DFT results

glassy InGaZnO<sub>4</sub>, O atom (of a hydroxyl; neighbours Ga at 1.89 Å (which has 4 O), Zn at 2.14 Å (4 O), Zn at 2.43 Å (4 O); H at 0.980 Å; 0.98 Å from the defect) at interstitial H (charge -1; as a hydroxyl; nearest metals Ga at 2.3 Å, Ga at 2.4 Å, Ga at 2.7 Å, Zn at 2.7 Å and Zn at 2.7 Å) | LAK on r²SCAN geometries (remark: such values missed their lab check; a learned potential made the glass; the structure isn't a minimum in HSE06; it may ionize in a larger cell; metals trap two of the electrons, and in HSE06 such forms are almost never as stable as charge +1; includes a lasting rearrangement of the glass) | ¹⁷O quadrupolar coupling constant C_Q -5.81 MHz | electric-field-gradient (EFG) asymmetry η 0.62
monoclinic (P21/c) ZrO2 with Gd on 6.25% of the cation sites and compensating vacancies on 1.56% of the O sites, clamped to the polar phase's (001) plane at -3% biaxial strain, in its own lowest orientation, one quasi-random Zr30Gd2O63 cell | r²SCAN+rVV10 (remark: not checked against measurements; the monoclinic phase is strongly distorted) | min(a<sub>pc</sub>, b<sub>pc</sub>, c<sub>pc</sub>) 4.935 Å | middle pseudocubic lattice parameter 5.118 Å | longest edge of the pseudocubic cell 5.467 Å